compound & case & method & remark & static dielectric tensor component ε11 = ε22 at constant strain (3 ∥ c) & static k value along c at fixed strain \\
\hline
Y-substituted wurtzite GaN (16.7% cation-site substitution) & (0001) film at -2% biaxial strain, one quasi-random Ga40Y8N48 cell & r²SCAN+rVV10 & not checked against measurements & 10.31 & 11.92 \\
wurtzite AlN alloyed with Zn and Si at 16.7% and 16.7% of the cation sites, respectively & (0001) film at -3% biaxial strain, one quasi-random Al32Zn8Si8N48 cell & r²SCAN+rVV10 & not checked against measurements & 8.02 & 9.26 \\
Be-substituted wurtzite Zn₀.₆₇Mg₀.₃₃O (16.7% cation-site substitution) & stress-free, one quasi-random Zn24Mg16Be8O48 cell & HSE06 & not checked against measurements & 7.47 & 8.62 \\
wz-ZnO with Ge and compensating vacancies on 4.17% and 4.17% of the cation lattice sites, respectively & stress-free, one quasi-random Zn44Ge2O48 cell & r²SCAN+rVV10 & not checked against measurements & 8.86 & 10.29 \\
wurtzite AlN with Dy on 16.7% of the cation sites & stress-free, one quasi-random Al40Dy8N48 cell & r²SCAN+rVV10 & - & 9.11 & 11.20 \\
Cd-substituted wurtzite ZnO (33.3% cation-site substitution) & stress-free, one quasi-random Zn32Cd16O48 cell & HSE06 & not checked against measurements & 8.82 & 9.85 \\
wurtzite GaN alloyed with Mg and Ti at 8.33% and 8.33% of the cation sites, respectively & (0001) film at 0% biaxial strain, one quasi-random Ga40Mg4Ti4N48 cell & PBEsol & not checked against measurements & 10.86 & 12.70 \\
Sr-substituted wurtzite ZnO (33.3% cation-site substitution) & stress-free, one quasi-random Zn32Sr16O48 cell & LDA & not checked against measurements; linear only in small fields & 10.56 & 12.81 \\